First-principles data

Q: What does r2SCAN+U+rVV10 give for CuMg2O3 [P4/nmm]?
A: The shear modulus is 92 GPa and the Young's modulus is 234 GPa.

Task: estimate the r2SCAN+rVV10 result for TlInP2 [P-4m2].
Answer: shear modulus 30 GPa and Young's modulus 79 GPa